formula & system & functional & remark & lowest-formation-energy charge state with the Fermi level at the valence band edge of amorphous InGaZn$_4$O$_7$ [e] & stable charge q with the Fermi energy at the amorphous InGaZn$_4$O$_7$ conduction-band edge [e] \\
\hline
oxygen interstitial close to the amorphous Al$_2$O$_3$/amorphous InGaZn$_4$O$_7$ interface & within amorphous Al$_2$O$_3$, 5.4 Å off interface 2, attached to 1 O in charge state q = +2, to 4 Al in charge state q = -2 & TASK & one site in one model; shallow levels aren't counted; the defect moves or rebonds away from this site; its depth differs with its charge & 2 & -2 \\
N-decorated O vacancy near the interface of amorphous HfO$_2$ on amorphous InGaZn$_4$O$_7$ & at a depth of 1.8 Å in amorphous InGaZn$_4$O$_7$ from interface 1 & r2SCAN & one site in one model; shallow levels aren't counted; includes a wider rearrangement of the stack & 4 & -1 \\